formula & space group & method & remark & maximum zone-center phonon frequency (no LO-TO splitting) [cm-1] & experimental value \\
\hline
Se & C2/m, No. 12 & HSE06+D3(BJ) & without LO-TO splitting & 406 & Se (trigonal, P3121): highest zone-centre phonon 29.5 meV, or 238 cm⁻¹ (A1 mode, Raman) \\
Li2ZnSiS2Te2 & C2 & PET-OMat-S (machine-learned potential) & without LO-TO splitting & 485 & - \\
GaAlCuS$_3$Br & Cm, No. 8 & r2SCAN & without LO-TO splitting & 456 & - \\
BaSrMgMoO6 & F-43m & r2SCAN & without LO-TO splitting & 808 & - \\